When chalcopyrite BeP2Si (carriers: electrons) is calculated with a thermal average over PBEsol's bands (fitted to HSE06's), the electron conductivity effective mass is 0.35 mₑ.
We ran a thermal average over PBEsol's bands (fitted to HSE06's) on CsH2RbS2 (I4/m) and found that its electron conductivity effective mass is 0.40 mₑ.